Calculated properties

Calculations on thermal ALD of NbSi2 on Si-terminated NbSi2(10-12) from NbH3Cp2, then Si2H6 (doses: 10 Pa for 2 s then 100 Pa for 10 s, with 5 s purges) with a mean-field microkinetic model on rev-vdW-DF2 (worse than guessing on published processes) (remark: this model missed its lab check; the model has no sink for the precursor's carbon, so any that stays limits growth; saturation is unsure, as dense layers rebuild the surface; no growth of NbSi2; that may be false, as this functional puts deposition too far uphill) yield a net growth per cycle (GPC) of Nb at 100 °C of 0.00 atoms/nm² and a net growth per cycle (GPC) of Si at 100 °C of 0.00 atoms/nm².